Simulation summary

Within r2SCAN+D3(BJ), Cu4 In4 S3 Se5 [Imm2] (remark: doubtful: it includes the strain energy of another functional's geometry) is found to have an E_mix (ref. CuInS₂ and CuInSe₂, both P4̄m2) of 5.377 meV/atom. Cu4 In4 S7 Se1 [Imm2] was studied in WC (remark: doubtful: it includes the strain energy of another functional's geometry), where its E_mix (ref. CuInS₂ and CuInSe₂, both P4̄m2) equals 2.949 meV/atom.